formula & case & theory & remark & E_LUMO − E_vac of the slab after reaction, with any gaseous byproduct removed [eV] \\
\hline
(101) face of α-cristobalite (SiO2) bearing 4.9 single silanols (≡Si–OH) per square nanometre & reaction La-O-H* + LaCp3 → La-O-La(C5H5)2* + CpH (next cycle's ligand exchange; following O-H* + LaCp3 → O-La(C5H5)2* + CpH and then O-La(C5H5)2* + H2O → O-La(C5H5)(OH)* + CpH and then O-La(C5H5)(OH)* + H2O → O-La(OH)2* + CpH; the grafted La is bonded to two O and two OH of the surface), cell area 1.63 nm² & HSE06-D3(BJ)//r2SCAN+rVV10 & the reference surface relaxed to a lower form; the starting fragment isn't quite the equation's & -1.28 \\